DFT results

DFT (r2SCAN) predicts that a two-Si-coordinated N dangling bond with extra H near the interface of Si3N4 and the polar faces of Al0.25Ga0.75N (5.3 Å into amorphous Si3N4 from interface 1 (metal-polar Al0.25Ga0.75N(0001)/Si3N4)) (remark: one site in one model; a lower structure may be missing; not checked against measurements) has an Eb (>0 bound) vs. interstitial H at 5.7 Å in a-Si3N4, EF at mid-gap of Al0.25Ga0.75N of 1.95 eV.